Calculated properties

DFT (r2SCAN) predicts that cubic Ca6GeO8 (space group Fm-3m, #225) (at 300 K) has a cubic force at classical thermal amplitudes (% of harmonic) of 15, a 4ph percentage of the scattering rate of heat-carrying modes of 4 and a coherence contribution to lattice thermal conductivity in percent of 6.